In7P2As2Sb3 in P1, neutral vacant In site (site 6 of 7), 28-atom supercell by r²SCAN -> mean outward shift of the defect site's first shell of neighbours -0.374 Å, largest shift of a host atom 0.460 Å
Mg2Pb2Se3Te in P1, neutral vacant Mg site (next to 4 Se and 2 Te), 32-atom supercell by r²SCAN -> mean outward shift of the defect site's first shell of neighbours 0.137 Å, largest shift of a host atom 0.395 Å